DFT results

According to r2SCAN+rVV10, t-HfO2 (space group P42/nmc) co-doped with 3.12% Y and 3.12% Sc on cation sites plus 1.56% compensating V_O per O site (stress-free, one quasi-random Hf30YScO63 cell) (remark: this method missed its lab check; the tetragonal cell is distorted, and is tetragonal only on average) has an energy relative to the polar o-phase (Pca2_1) of 40.3 meV per formula unit. At the PBEsol level, non-polar orthorhombic (Pbcn) ZrO2 with Sc on 6.25% of the cation sites and Ta on 6.25% of the cation sites (stress-free, one quasi-random Zr28Sc2Ta2O64 cell) (remark: not checked against measurements) shows an energy relative to the polar o-phase (Pca2_1) of 88.9 meV per formula unit. According to HSE06 on r2SCAN+rVV10 geometries, Gd-Ta co-doped m-ZrO2 (P21/c), 3.12 cat% Gd and 3.12 cat% Ta (stress-free, one quasi-random Zr30GdTaO64 cell) (remark: not checked against measurements) has an energy relative to the polar o-phase (Pca2_1) of -57.0 meV per formula unit. At the r2SCAN level, (Sc, Nb)-codoped t-HfO2 (P42/nmc) with dopants on 12.5% and 12.5% of cation sites, respectively (stress-free, one quasi-random Hf24Sc4Nb4O64 cell) (remark: the same calculation in r2SCAN+rVV10 missed its lab check) shows an energy relative to the polar o-phase (Pca2_1) of 55.5 meV per formula unit. According to r2SCAN, lead-doped tetragonal Hf0.5Zr0.5O2 (space group P42/nmc) with Pb on 9.38% of its cation sites and compensating vacancies on 4.69% of its O sites (stress-free, one quasi-random Zr15Hf14Pb3O61 cell) (remark: the same calculation in r2SCAN+rVV10 missed its lab check; the tetragonal cell is distorted, and is tetragonal only on average) has an energy relative to the polar o-phase (Pca2_1) of -15.2 meV per formula unit. At the PBEsol level, monoclinic HfO2 (space group P21/c) with zirconium at a cation fraction of 75% filling one adjacent cation plane after another, the planes being normal to the polar phase's a axis (stress-free, Zr24Hf8O64 cell) (remark: not checked against measurements) shows an energy relative to the polar o-phase (Pca2_1) of -54.5 meV per formula unit. At the HSE06 on r2SCAN+rVV10 geometries level, tetragonal (P42/nmc) Hf0.5Zr0.5O2 doped with 18.8 at.% Sn (cation basis) (stress-free, one quasi-random Hf13Zr13Sn6O64 cell) (remark: the same calculation in r2SCAN+rVV10 missed its lab check) shows an energy relative to the polar o-phase (Pca2_1) of 34.1 meV per formula unit. At the r2SCAN+rVV10 level, t-HfO2 (space group P42/nmc) co-doped with 6.25% Y and 3.12% Ti on cation sites plus 1.56% compensating V_O per O site (stress-free, one quasi-random Hf29Y2TiO63 cell) (remark: this method missed its lab check) shows an energy relative to the polar o-phase (Pca2_1) of 24.8 meV per formula unit.